Computed values

| compound | system | method | remark | result |
|---|---|---|---|---|
| initially bare m-HfO2(-111) after adsorption of 5.3 HBr/nm² | 1.31 nm² supercell | r²SCAN+rVV10 | a rebuilt layer, which a real surface needn't reach | mean atoms-in-molecules (AIM) charge by Bader partitioning for added Br with Hf coordination number 1 -0.66 e; mean length of the Br-Hf bonds formed by added Br with Hf coordination number 1 2.669 Å |
| initially bare Si(111), with adatoms and rest atoms (2×2), after adsorbing 7.8 H per nm² | 1.53 nm² cell | r²SCAN+rVV10 | a rebuilt layer, which a real surface needn't reach | mean atoms-in-molecules (AIM) charge by Bader partitioning for added H with Si coordination number 1 -0.66 e; mean length of the H-Si bonds formed by added H with Si coordination number 1 1.493 Å |
| rearranged OH-bearing amorphous Al2O3 surface at an adsorbed HCl coverage of 7.2 nm⁻² | 1.11 nm² supercell | r²SCAN+rVV10 | a rebuilt layer, which a real surface needn't reach; one patch of a glass that a learned potential made | mean atoms-in-molecules (AIM) charge by Bader partitioning for added H with O coordination number 1 0.63 e; mean length of the H-O bonds formed by added H with O coordination number 1 0.986 Å |